DFT results

Hf4PbSiAs6 in I-42m, tetragonal by r²SCAN -> E_f -0.64 eV/atom
LiCo2Ge in I4/mmm by WC -> DOS within ~0.4 eV of EF 0.869 states/eV per atom
LiZrPtIn in F-43m, cubic by AM05 -> conduction-band effective mass 1.34 m₀
In2H2I3Br in Fmm2, orthorhombic by r²SCAN -> computed Eg (direct) 1.426 eV
MgHg2SeTe2 in P3m1, trigonal by PET-OMat-S (machine-learned potential) -> E_f -0.40 eV/atom
Nb2SnS6 in P-3m1 by r2SCAN+rVV10 -> DOS within ~0.2 eV of EF 0.474 states/eV per atom
Pd2PtSe6 in R-3, rhombohedral by rev-vdW-DF2 -> DOS within ~0.4 eV of EF 0.374 states/eV per atom
CaPdF6 in Fm-3m, cubic, +2% biaxial strain in the (111) plane by PBEsol -> lowest optical phonon frequency at Γ (imaginary shown as negative) -44.70 cm⁻¹, average ε∞ 2.353, n_avg (long-wavelength limit, mean over directions) 1.534, optical anisotropy Δn (ne − no) -0.009